Computed values

* amorphous mixed oxide of indium, gallium and zinc in the atomic proportions 3:2:1, O atom (bonded to 2 In and 1 Ga; 2.68 Å from the defect) at interstitial H (charge -1; as H on metal; nearest metals Zn at 1.8 Å, In at 1.9 Å, Ga at 2.6 Å, Ga at 3.0 Å and In at 3.0 Å): LAK on r2SCAN geometries (remark: such values missed their lab check; a learned potential made the glass; usually not the lowest form at this charge) ¹⁷O NMR quadrupolar coupling parameter C_Q 4.43 MHz
* protolytic cleavage of a ligand from ReF6 by CH3CH(CH3)OH yielding Re(CH3CH(CH3)O)F5 and HF in the gas phase: ωB97M-V//ωB97X-D3(BJ) (remark: this method missed its lab check on transition metals' reaction enthalpies; strong spin-orbit coupling is left out) 298 K reaction enthalpy -56.0 kJ mol⁻¹, ΔG_rxn (100 °C, 1 bar) -46.8 kJ mol⁻¹, ΔG_rxn (200 °C, 1 bar) -43.8 kJ mol⁻¹, ΔG_rxn (300 °C, 1 bar) -40.8 kJ mol⁻¹, ΔG_rxn (400 °C, 1 bar) -37.8 kJ mol⁻¹
* amorphous In-Ga-Zn oxide (In:Ga:Zn = 2:1:3), In atom (neighbours O at 2.12, 2.17, 2.17, 2.23, 2.32 and 2.53 Å; nearest metal In at 3.26 Å; 5.07 Å from the defect) at an O vacancy holding one H (charge 0; as H on metal; the missing O was bonded to 1 In and 2 Zn; nearest metals Zn at 1.9 Å, In at 2.2 Å, Zn at 2.2 Å, In at 2.8 Å and Zn at 3.1 Å): r2SCAN (remark: not checked against measurements; a learned potential made the glass; it may ionize in a larger cell; this method's Ga and In couplings were 30 to 70% too small in two measured radicals; the isotropic part lacks core polarization; this form is never the stable one in HSE06) ¹¹⁵In hyperfine tensor average (Axx + Ayy + Azz)/3 100 MHz, ¹¹⁵In HFCC (smallest-magnitude principal component) 99.0 MHz, middle eigenvalue of the In-115 hyperfine matrix (ordered by magnitude) 99.0 MHz, principal value of A(¹¹⁵In) with the largest magnitude 102 MHz
* IrO2 (P42/mnm, no. 136), rutile-type, [001] shear of (010) planes, otherwise stress-free: r2SCAN shear modulus G at small strain 117 GPa
* rutile GeO2 (P42/mnm) with W on 2.08% of the Ge sites (7.5×10²⁰ cm⁻³), periodic array of neutral dopants, at the undoped r2SCAN lattice, site symmetry mmm, no spin-orbit coupling: TASK on r2SCAN geometries (remark: not checked against measurements; another form is close in energy, and other methods may prefer it) atom-projected weight of W at the conduction band edge EC 0.3 %, energy of the minority-spin conduction band edge relative to the majority-spin edge 0.017 eV
* the (112)[1-10] symmetric tilt grain boundary in C11b MoSi2, pulled along its normal at 0 K with the lateral lattice held, 42-site bicrystal 4.5 Å across at its narrowest with boundaries 14 Å apart, 450 eV cutoff, strain counted from the clean bicrystal's length, tension positive: r2SCAN stress along the loading direction at 0% strain 0.0 GPa, stress along the loading direction at 3% strain 11.0 GPa, stress along the loading direction at 6% strain 19.0 GPa, stress along the loading direction at 9% strain 23.5 GPa, stress along the loading direction at 9.75% strain 23.2 GPa
* shorted FeCAP made of (111)-oriented Pca21 ZrO2 and Ru(0001) electrodes, 6 cation planes thick, hcp Ru strained to fit the film, abrupt single-domain model, polarization counted from cubic fluorite, polarized from bottom to top, with one O vacancy just above cation plane 4 from the bottom (by its place in the cubic fluorite), on a site that is fourfold in the bulk, one per 46 Å², neutral cell: LDA on r2SCAN+rVV10 geometries (remark: not checked against measurements) ΔE_vac (ref. O2, 0 K, uncorrected) 6.35 eV
* AlN(10-10) surface with each top-layer Al capped by one NH2 and each top-layer N by one H, band of the bend of NH bonded to three Al (the 2nd highest in wavenumber of 4 such; one mode per cell) at the reacting site after the step N-H* + HfCl4 → N-HfCl3* + HCl, 0.9 nm² per periodic cell: rev-vdW-DF2 (remark: not checked against measurements; the product may have lower forms) infrared intensity I⊥ (per cell, field perpendicular to the surface plane) 4.7 km/mol
* a-In-Ga-O (cation ratio In:Ga = 3:1), O atom (bonded to 3 In; 2.37 Å from the defect) at an O vacancy with one H 2.3 Å away (charge -1; as H on metal; the missing O was bonded to 3 In; the metals nearest to the vacant site are In at 1.3 Å, In at 2.0 Å, In at 2.5 Å, In at 3.7 Å and In at 3.8 Å): HSE06 on r2SCAN geometries (remark: such values missed their lab check; a learned potential made the glass; the structure isn't a minimum in HSE06; it may ionize in a larger cell; metals trap two of the electrons, and in HSE06 such forms are almost never as stable as charge +1) ¹⁷O NMR quadrupolar coupling parameter C_Q 4.01 MHz
* Mo3Si(110) surface reaction SiH3CH3* → SiH2CH3* + H* (Si-terminated slab, 8.9 at./nm² of preadsorbed Si), slab cell with a surface area of 1.35 nm²: harmonic transition-state theory on r2SCAN+rVV10//rev-vdW-DF2 (remark: the same calculation in rev-vdW-DF2 missed its lab check on clean surfaces' barriers; the barrier may be too low, as DFT didn't follow the whole path) log10 of the rate constant of the forward reaction in s⁻¹ at 200 °C 8.9, log10 of the rate constant of the forward reaction in s⁻¹ at 300 °C 9.4, log10 of the rate constant of the forward reaction in s⁻¹ at 400 °C 9.8, log10 of the reverse rate constant in s⁻¹ at 300 °C, per site at unit coverages 0.1, log10 of the fraction of gas-phase collisions with the surface that lead to reaction at 300 °C -2.3
* the reaction Rh(MeCp)(chd)* → Rh(MeCp)* + chd* on Rh(111) precovered with 7.6 O per nm², 1.57 nm² cell, chd: 1,3-cyclohexadiene: harmonic transition-state theory on optB88-vdW//rev-vdW-DF2 (remark: the same calculation in rev-vdW-DF2 missed its lab check on clean surfaces' barriers; includes a transfer of charge that depends on the cell, and is probably overstated; the layer has a lower arrangement that the search missed; the search may have missed a lower arrangement of the layer; DFT didn't follow the whole path; may be too fast, as any rise to the separated fragments isn't counted) log10 of the rate constant of the forward reaction in s⁻¹ at 200 °C 4.6, log10 of the rate constant of the forward reaction in s⁻¹ at 300 °C 5.8, log10 of the rate constant of the forward reaction in s⁻¹ at 400 °C 6.7
* Y,H-codoped polar orthorhombic HfO2 (Pca2₁) with Y on 6.25% of cation sites and H on 3.12% of anion sites, σ = 0, one Hf30Y2O62H2 SQS supercell, coherent polarization reversal with polar/spacer layer exchange: HSE06 on r2SCAN+rVV10 geometries (remark: another path to the same state is lower) computed energy band gap (at the transition state) 6.28 eV